DFT results

* CH₃O on MeCp-covered Ir(211) (MeCp coverage 1.6 nm⁻²), 1.82 nm² cell: rev-vdW-DF2 minimum bond length from adsorbed-species oxygen to surface iridium 2.10 angstrom, C–H bond length in the adsorbate 1.10 angstrom, C–O bond length in the adsorbate 1.44 angstrom